DFT results

With LDA, we obtain for the (11-20) surface of Ta3AsP2 in P-6m2 (9.9 Å film) a density of states N(E) averaged over approximately EF ± 0.2 eV of 0.474 states/eV per atom.